DFT results

Formula  Case  Method  Length of the new Si-Si bond in the product [Å]  Newly formed O-Si bond length in the product [Å]
2×1-reconstructed Si(100) with both atoms of each dimer terminated by one H apiece  reaction Si(nPr)(OMe)3 → Si(nPr)(OMe)2* + OMe* (opening one of the surface's Si-Si bonds; Si(nPr)(OMe)3 = trimethoxy(propyl)silane), 1.18 nm² surface unit cell  r²SCAN+rVV10  2.35  1.66